## Al3Cu2 in P-3m1, single-crystalline, (10-11) top surface, I ∥ [-12-10], specularity parameter p = 0 at all surfaces
r2SCAN + a Boltzmann size-effect model results
remark: not checked against measurements; its bulk resistivity comes from a calculation that missed its lab check
square-wire resistivity at 295 K (5 nm wide): 35.2 μΩ cm
square-wire resistivity at 295 K (10 nm wide): 20.5 μΩ cm
square-wire resistivity at 295 K (20 nm wide): 13.1 μΩ cm

## GaNi2V in Fm-3m, at the r2SCAN equilibrium geometry
LAK results
remark: the lattice has imaginary phonons at 295 K in one or more functionals
ballistic conductance per area (across the (001) plane): 0.656 ×10¹⁵ S/m²
ballistic conductance per area (across the (110) plane): 0.673 ×10¹⁵ S/m²
ballistic conductance per area (across the (111) plane): 0.697 ×10¹⁵ S/m²

## clean (100)-oriented TiN surface, reaction Hhfac → hfac* + H* (by O-H scission, with the H going to the surface's N; Hhfac = hexafluoroacetylacetone (enol)), 10 Pa gas pressure, 1.16 nm² cell
transition-state theory on r2SCAN+rVV10 results
remark: this method missed its lab check on sticking probabilities
Arrhenius activation energy of the reaction from the adsorbed state (250 °C): 0.55 eV
log10 of the prefactor of the reaction from the adsorbed state in s⁻¹ (250 °C): 11.9
log10 of the rate constant of the reaction from the adsorbed state in s⁻¹ (250 °C): 6.6
log10 of the reverse rate constant in s⁻¹ (250 °C): 10.6
log10 of the forward rate per site in s⁻¹, ignoring the reverse reaction (250 °C): 4.2

## gaseous Sn(NH2)2, name: diamidotin
binary-encounter-Bethe (BEB) theory on Hartree-Fock orbitals with an ωB97M-V threshold results
remark: not checked against measurements
peak total electron-impact ionization cross section: 9.40 Å²
electron energy at the peak of the ionization cross section: 66 eV

## Σ59 (7-13)[11-2] symmetric tilt grain boundary in CsCl-type RhAl
r2SCAN + Landauer transport results
remark: this method missed its lab check on pure metals' clean boundaries; may not be converged
specific resistance: 3.74 fΩ m²
mean electron reflection probability: 62.3 %
Landauer conductance per area: 0.1665 ×10¹⁵ S/m²

## ZrO2:Gd (Pca2₁, 6.25% cation-site substitution, 1.56% of O sites vacant for charge balance), (001) film, +2% biaxial strain, Zr30Gd2O63 SQS cell, homogeneous polarization switching with polar and spacer layers interchanged
HSE06 on r2SCAN+rVV10 geometries results
remark: not checked against measurements; the path passes a structure below both polar states; may be too low, as this method's own top may lie elsewhere
switching barrier: 5.3 meV per formula unit

## bare Al(100), recoil ejection of Al from the surface, kick 50° from the outward normal at a random open azimuth to the Al atom, which has 8 Al-Al bonds to the surface and is outermost, 1.27 nm² cell at 0 K
r²SCAN results
mean length of its Al-Al bonds to the surface (before the kick): 2.83 Å
Bader charge of the kicked Al (before the kick): 0.03 e
mean Bader charge of the Al bonded to it (before the kick): 0.00 e

## Y,F-codoped monoclinic HfO2 (P21/c) with Y on 12.5% of cation sites and F on 6.25% of anion sites, fully relaxed, single Hf28Y4O60F4 SQS
HSE results
remark: not checked against measurements
shortest edge of the pseudocubic cell: 5.187 Å
middle edge of the pseudocubic cell: 5.198 Å
longest edge of the pseudocubic cell: 5.344 Å